Simulation summary

## CuCdGaS3 in No. 8, H at an interstitial site, in the growth that favours it most
r2SCAN with HSE06 band edges results
E_f(q = +1, E_F = E_VBM): 0.84 eV
E_f(q = -1, E_F = E_VBM): 2.94 eV

## Mg2GeO4 in No. 74, Ge self-interstitial, in the growth that favours it most
r2SCAN with HSE06 band edges results
remark: further charges may be stable
E_f(q = +4, E_F = E_VBM): -8.08 eV
E_f(q = +3, E_F = E_VBM): -4.42 eV
E_f(q = +2, E_F = E_VBM): -1.37 eV
E_f(q = +1, E_F = E_VBM): 3.24 eV
E_f(q = 0, E_F = E_VBM): 6.83 eV